Computed values

optB86b-vdW gives Ge2STe (Cc) a calculated max. energy gap near EF of 0.411 eV and a calculated HOMO-LUMO gap of 0.411 eV. PET-OMAD-S (machine-learned potential) predicts that VWTaC3 (P3m1) has a formation energy from the elements of -0.33 eV/atom. r2SCAN+rVV10 predicts that a Cd dopant on a Mg site in MgPt3 (Cmmm) (1 in 8) has a substitution energy E_sub of 1.17 eV. LDA predicts that a Sb dopant on a S site (site 5 of 8) in Sn3Pt2S8Se2 (P3m1) (1 in 24) has a calculated HOMO-LUMO gap of 0.000 eV. AM05 gives an In dopant on a Pd site in TiPdNi4 (F-43m) (1 in 4) (remark: doubtful: it includes the strain energy of another functional's geometry) a substitution energy E_sub of -0.43 eV. r2SCAN gives a Sr dopant on a Mg site in chalcopyrite magnesium silicon phosphide (I-42d) (1 in 10) a unit-cell parameter a of 5.820 Å, a lattice parameter c of 9.996 Å, a mean dopant–neighbour distance over the 4 closest atoms of 2.857 Å and a ΔV_atom/V_atom of 1.868 %. HSE06 predicts that BaPbOsO6 (P312) has a calculated max. energy gap near EF of 0.953 eV and a calculated HOMO-LUMO gap of 0.953 eV. PBEsol predicts that a (100) slab of Hf2Ga2Al (Fdd2) (11.6 Å film) has a work function φ of 4.05 eV. r2SCAN predicts that a neutral O interstitial in Sc2MnPd9 (P4/mmm) (24-atom cell, from the pure elements) has a formation energy E_f of -0.96 eV. HSE06 predicts that a (001)-oriented slab of FeRh2Al8 (about 11 Å thick (on the ordered crystal's own axes), with Ga for the outermost Al) has a calculated E_gap of 0.00 eV. r2SCAN gives an atomically thin sheet of Ga3SeS2 a calculated max. energy gap near EF of 2.632 eV and a calculated HOMO-LUMO gap of 2.632 eV. PBEsol predicts that Pb substituting for V in V2AlC MAX phase (P63/mmc) (6.25% Pb) has a density of states N(E) averaged over approximately EF ± 0.4 eV of 0.558 states/eV per atom.